{"formula": "PtNa2Se2", "sg": "Cmc2_1", "xc": "r2SCAN+rVV10", "V/N [Å^3/atom]": 22.0}
{"formula": "ScSeS", "sg": "C2/m", "xc": "HSE06", "V/N [Å^3/atom]": 22.8}